Ni on Al's site in Al3Sc (space group Pm-3m) was studied in PBEsol + defect scattering theory (remark: not checked against measurements), where its residual resistivity increase per at.% of defects, dilute limit equals 9.88 μΩ cm per at.%.

Within DFT (r2SCAN), the tetragonal polymorph of ZrO2 (P42/nmc) with germanium replacing 18.8% of the host cations (fully relaxed Zr26Ge6O64 supercell, one special quasi-random structure) (remark: not checked against measurements; the tetragonal cell is distorted, and is tetragonal only on average; the atoms moved further after the cell was relaxed, which leaves some stress) is found to have a one third of the trace of the optical dielectric tensor of 4.90.

vacancy-compensated Y-doped Pca2₁ HfO2, Y on 6.25% of cation sites and vacancies on 1.56% of O sites ((001) thin film under -1% epitaxial strain, equal biaxial, one Hf30Y2O63 SQS supercell, single-domain, Cartesian 1 along the longest lattice vector of the polar cell, 3 along +P with fluorite as the zero of polarization) was studied in r²SCAN+rVV10 (remark: not checked against measurements), where its stiffness coefficient C11 equals 424 GPa, its stiffness coefficient C22 equals 404 GPa, its stiffness coefficient C33 equals 410 GPa, its stiffness coefficient C23 equals 140 GPa, its stiffness coefficient C13 equals 133 GPa and its stiffness coefficient C12 equals 178 GPa.

the reaction Al(CH3O)Cl2* → Al(CH3O)Cl* + Cl* on Al-terminated Al3Ta(110) was studied in r²SCAN+rVV10//rev-vdW-DF2 (remark: the same calculation in rev-vdW-DF2 missed its lab check), where its activation energy from the adsorbed reactant equals 0.66 eV and its TS energy vs. gas-phase reactant equals -2.36 eV.

atomic Cl adsorbed on Co/Si-terminated CoSi(100) precovered with 15.4 Si per nm² (1.17 nm² cell) was studied in optB88-vdW//rev-vdW-DF2 (remark: the same calculation in rev-vdW-DF2 missed its lab check on clean surfaces; the surface itself rearranges; the layer rearranges into a higher form than its reference, and a lower one may exist), where its energy of adsorption (negative = exothermic) equals -3.68 eV and its ΔΔE_ads vs. clean surface (positive = weaker binding) equals -0.27 eV.

the silicon–barium neutral-atom pair in isolation (lowest-lying state found, rV(r)/(Z_1Z_2) in atomic units) was studied in scalar-relativistic r²SCAN (remark: not checked against measurements), where its screening function χ at an internuclear separation of 2 Å equals 0.000219, its screening function χ at an internuclear separation of 2.2 Å equals -9.93e-05 and its screening function χ at an internuclear separation of 2.4 Å equals -0.000310.

Within transition-state theory on PBEsol with r²SCAN+rVV10's prefactor, a single Ru adatom on two layers of pseudomorphic Nb on Mo(110) (remark: not checked against measurements; the added element's arrangement is assumed) is found to have a site-to-site jump frequency per path along the easiest direction at 25 °C of 45000 s⁻¹, a site-to-site jump frequency per path along the easiest direction at 100 °C of 1.5e+06 s⁻¹, a site-to-site jump frequency per path along the easiest direction at 250 °C of 7.6e+07 s⁻¹ and a site-to-site jump frequency per path along the easiest direction at 400 °C of 6.8e+08 s⁻¹.

Within rev-vdW-DF2//r²SCAN+rVV10, a rearranged form of amorphous Si3N4 with NH2 and NH, after replacing 3.4 NH2 per nm² by F (1.16 nm² cell) (remark: one patch of a glass that a learned potential made) is found to have a vacuum level offset between the modified and unmodified surfaces (modified minus unmodified), referenced to the bulk-like region of the slab of 1.31 eV.

A surface Hf atom (bonded to 7 O, and to F of the adsorbate; 1.9 Å below the adsorbate-free surface's top heavy atom) beside intact adsorbed MoF6 on hydroxylated monoclinic HfO2(-111), with 2.3 terminal OH and 2.3 bridging OH per nm² (coverage 0.76 per nm²) was studied in HSE06 ΔSCF on r²SCAN+rVV10 geometries (remark: its lab check passed, but had no case like this; partly dissociated, with a bond stretched by over 18%; less sure for a transition metal in a compound), where its binding energy offset of the hafnium 4f7/2 photoemission peak from the substrate's own peak equals 0.45 eV.

Within DFT (r2SCAN), a Zn atom (bonded to 4 O; 2.51 Å from the defect) at interstitial H (charge -1; as H on metal; nearest metals Zn at 1.8 Å, In at 1.9 Å, Zn at 2.5 Å, In at 3.4 Å and Zn at 3.5 Å) in a-InGaZnO4 obtained at a quenching rate of 3 K ps⁻¹ (remark: not checked against measurements; a learned potential made the glass; usually not the lowest form at this charge; includes a lasting rearrangement of the glass; without the cell's charged background, about 0.2 eV higher per unit of positive charge; with the core hole its sign may differ) is found to have an initial-state zinc 1s core-electron binding energy minus its mean value in the film without defects of 0.25 eV and a Zn 1s BE shift (initial state only, same atom, defective minus pristine) of 0.15 eV.

The Na_Al defect in CuAu-ordered GaAlAs2 (alloy with an ordered atomic arrangement) was studied in hybrid DFT (HSE06) (remark: this charge state isn't settled), where its d_min(Na–As), q = +1 equals 2.72 Å and its sodium displacement from the lattice site in the +1 charge state equals 0.37 Å.

Within r²SCAN+rVV10//rev-vdW-DF2, the reaction Ru(cymene)(chd)(g) + 43 O3(g) → Ru(s) + 16 CO2(g) + 43 O2(g) + 11 H2O(g) (chd: 1,3-cyclohexadiene, cymene: p-cymene) (remark: this method missed its lab check, putting depositions too far uphill) is found to have a reaction energy without zero-point or thermal corrections of -165.10 eV, a Gibbs free energy change at 200 °C for gaseous reactants and products each at 1 bar of -182.56 eV, a Gibbs free energy change at 300 °C for gaseous reactants and products each at 1 bar of -186.35 eV and a Gibbs free energy change at 400 °C for gaseous reactants and products each at 1 bar of -190.04 eV.

Within r²SCAN+rVV10, Be-substituted wurtzite Zn0.67Mg0.33O (16.7% cation-site substitution) (stress-free, single Zn24Mg16Be8O48 special quasirandom structure, collective polarization reversal through the hexagonal-BN-like intermediate) (remark: not checked against measurements) is found to have a polarization reversal barrier of 98.6 meV per formula unit, a total energy change on polarization reversal with the dopant configuration frozen of -0.5 meV per formula unit and a spontaneous polarization P_s (half the switched charge along c) of 86.4 μC/cm2.

iPrOH adsorbed on Si0.5Ge0.5(100), with OH on each dimer's Si and H on its Ge, on alternate sides of the row (coverage 0.82 × 10¹⁴ cm⁻², molecular state) was studied in r²SCAN+rVV10 (remark: one random arrangement of the alloy), where its O-H(surf)···O hydrogen bond length (shortest, H···O) equals 1.71 Å.

Si(111) bearing one H per top Si atom, following adsorption of 5.2 H per nm² (surface area of 1.15 nm² per cell) was studied in r²SCAN+rVV10 (remark: a rebuilt layer, which a real surface needn't reach; from a provisional projection), where its average back-bond ICOHP to Si before surface modification (bonds that stay intact, surface Si that receives 1 added H) equals -5.54 eV and its back-bond strength as mean ICOHP after modification, intact Si–Si bonds of surface Si bonded to 1 added H equals -5.60 eV.

gaseous TaI5 (name: tantalum pentaiodide) was studied in PBE0-D3(BJ)//ωB97X-D3(BJ) (remark: not checked against measurements; probably a little low, as the bonds to iodine come out too short), where its vertical electron affinity EA_v equals 2.75 eV and its first VDE of the corresponding monoanion equals 2.95 eV.

the reaction AlHCl* → AlCl* + H* on Al/Co-terminated CoAl(110) was studied in RPBE//rev-vdW-DF2 (remark: this method puts whole depositions too far uphill), where its reaction energy with each species adsorbed separately equals -0.15 eV.

Within DFT (r2SCAN), a Zn atom (bonded to 5 O; 2.42 Å from the defect) at interstitial H (charge -1; as a hydroxyl; nearest metals Zn at 2.2 Å, Zn at 2.4 Å, Zn at 2.4 Å, Ga at 2.6 Å and In at 2.9 Å) in amorphous indium gallium zinc oxide with an atomic ratio of In:Ga:Zn = 1:1:4 (remark: such values missed their lab check; a learned potential made the glass; it may ionize in a larger cell; metals trap two of the electrons, and in HSE06 such forms are almost never as stable as charge +1; the sign means little, as η is near 1) is found to have a C_Q (e²qQ/h) of ⁶⁷Zn of 14.9 MHz and an asymmetry η_Q of the quadrupole coupling tensor of 0.96.

Within r²SCAN+rVV10, an F atom (bonded to Si of the surface) of reacted NF3 (split into N (on Si and Ti), F (on Si) and 2 × F (on Ti)) on pristine C54 TiSi2(001) (adsorbed at an areal density of 0.64/nm²) (remark: the thin slab distorts; the surface is metastable, as it has a lower form; other products may be lower) is found to have a F–Si(surf) bond length of 1.60 Å and a z − z(top heavy atom of the adsorbate-free surface) of 2.3 Å.

Within LAK + Landauer transport, Ag substituting for Cu at the (101)[010] symmetric tilt grain boundary in θ-CuAl2 (1.08 solute atoms per nm²) (remark: the same calculation in r2SCAN missed its lab check on pure metals' clean boundaries; a lower structure of the clean boundary exists; may not be converged) is found to have a solute contribution to the specific grain boundary resistance of -0.006 fΩ m², a RA product of 0.671 fΩ m², a mean electron reflection probability of 39.1 % and a G/A (Landauer) of 0.5827 ×10¹⁵ S/m².

Within PBE0-D3(BJ), gaseous BMe2(SMe) is found to have a B-C internuclear separation (center-ligand) of 1.568 Å, a B-S internuclear separation (center-ligand) of 1.787 Å, a partial charge on the central B from IAO population analysis of 0.17 e and a Q_Bader of the central B of 1.92 e.

Within HSE06 ΔSCF, an O atom (bonded to 2 Si at 1.61 to 1.63 Å with an angle of 167°; 1.6 Å from the defect's centre; 0.4 Å into the amorphous SiO2 from the interface) at a Si dangling bond (backed by one Ge, one O and one Si) (charge 0; spin moment 1 μB; 0.7 Å into the Si0.5Ge0.5 from the interface) in a stack of SiO2 on (001)-oriented Si0.5Ge0.5 strained to match the silicon lattice (remark: atoms' shifts narrowly missed their lab check; one small model of the interface; the alloy is an ordered stand-in; the mean of any spin-split line) is found to have an E_B − ⟨E_B⟩ for O 1s (average taken inside the amorphous SiO2 without the defect) of -1.09 eV.

The Ti_Zn defect in wurtzite ZnO (space group P63mc) (charge state +2) was studied in hybrid DFT (HSE06), where its on-site force constant of Ti along the softest direction equals 31.1 eV/Å², its middle eigenvalue of the on-site force-constant matrix of Ti equals 33.6 eV/Å² and its Ti self-force constant along the stiffest principal axis equals 33.6 eV/Å².

Within DFT (r2SCAN), Pb at the Σ9 (221)[1-10] symmetric tilt grain boundary in fcc Au (substituting for Au 0.6 Å from the boundary plane, one solute atom per 0.77 nm²) (remark: this method missed its lab check) is found to have a segregation energy relative to a substitutional site in bulk Au (negative = favorable segregation) of -0.32 eV.

A Ta atom (bonded to 5 O) of gaseous pentaethoxotantalum (Ta(OEt)5) (isolated molecular species) was studied in HSE06 ΔSCF on r²SCAN+rVV10 geometries (remark: its lab check passed, but lacked some of these elements; less sure for a transition metal in a compound), where its Ta 4f7/2 chemical shift referenced to the tantalum atom bonded to 5 Cl in the free TaCl5 molecule equals -2.61 eV.

Within r²SCAN+rVV10, an inhibitor layer of p-toluidine (bound by toluidine → C7H8N* + ½ H2) on clean Cu(111) surface (A = 1.48 nm² per cell) (remark: this method missed its lab check on layers' densities and losses) is found to have a mean reaction energy of the molecules added between 4 and 4.7 per nm² of 0.11 eV.

Within DFT (r2SCAN), a Zn atom (neighbours O at 1.91, 2.04 and 2.08 Å; nearest metal Zn at 2.58 Å; 2.01 Å from the defect) with the most spin in its sphere at an O vacancy holding one H (charge 0; as H on metal; the missing O was bonded to 4 Zn; nearest metals Zn at 2.0 Å, Zn at 2.0 Å, Zn at 2.0 Å, Zn at 2.2 Å and Zn at 3.2 Å) in amorphous indium gallium zinc oxide with an atomic ratio of In:Ga:Zn = 1:3:6 (remark: a learned potential made the glass; it may ionize in a larger cell; this form is never the stable one in HSE06) is found to have a s-channel spin population in the atom's projector augmented-wave sphere of 0.090 electrons, an on-site p spin magnetisation within the PAW radius of 0.064 electrons and a d-orbital spin population in the atom's PAW sphere of 0.002 electrons.

Ti on Ge's site in rutile GeO2 (space group P42/mnm) (in its lowest form at each charge) was studied in DD-r²SCAN (remark: not checked against measurements), where its trace of the relaxation volume tensor for q = -1, E_F at the VBM equals 6.2 Å³ and its relaxation volume at charge -1, Fermi level at the bottom of the conduction band equals -2.1 Å³.

t-ZrO2:Ba (P42/nmc) with 3.12% Ba on the cation sublattice and 1.56% charge-compensating V_O on the O sublattice (Zr31BaO63 SQS supercell, one configuration, matched to the polar phase's (001) plane at -2% biaxial strain, own lowest-energy orientation) was studied in DFT (r2SCAN) (remark: not checked against measurements; the tetragonal cell is distorted, and is tetragonal only on average), where its one third of the trace of the optical dielectric tensor equals 5.02.

Within PBEsol ΔSCF on r²SCAN+rVV10 geometries, a surface Ru atom (bonded to 6 Al and 4 Ru, and to Cl and W of the adsorbate; 0.2 Å above the adsorbate-free surface's top heavy atom; one of 2 alike) beside reacted WOCl4 (split into Cl3OW (on Al and Ru) and Cl (on Al and Ru)) on pristine RuAl(110) (adsorbed at an areal density of 1.00/nm²) (remark: its lab check passed, but had no case like this; its calibration, in a metal, may not carry over; other products may be lower) is found to have a Ru 3d5/2 BE (vs. E_F, one-point calibration to experiment) of 279.16 eV.

adsorbed CFCO on Rh(211) was studied in RPBE//rev-vdW-DF2 (remark: the same calculation in rev-vdW-DF2 missed its lab check), where its reaction energy of formation from gaseous H2O, CH4, HF and H2 equals 3.94 eV.

zinc blende GaN doped with Zr on 18.8% of cation sites, charge-compensated by cation vacancies on 6.25% of cation sites (fully relaxed Ga36Zr9N48 supercell, one special quasi-random structure) was studied in r²SCAN+rVV10, where its cell volume per cation equals 23.70 Å³.